Calculated properties

formula & space group & expt. & theory & result \\
\hline
beta-AlCo & - & density 6.04 g/cm³ & DFT-PBEsol & calculated density 6.295 g/cm3; avg. NN distance r$_{NN}$ 2.451 Å; average nearest-neighbor distance around Al (CN = 12) 2.577 Å; average nearest-neighbor distance around Co (CN = 12) 2.577 Å \\
ordered In$_{0.2}$Ga$_{0.4}$Al$_{0.4}$P$_{0.4}$As$_{0.6}$ & Pm, No. 6 & - & DFT-PBEsol & calculated density 4.347 g/cm3; avg. NN distance r$_{NN}$ 2.415 Å; unit cell dimension a 6.936 Å; lattice parameter b 4.013 Å; unit cell dimension c 16.49 Å; lattice parameter β (conventional cell) 98.02 degrees \\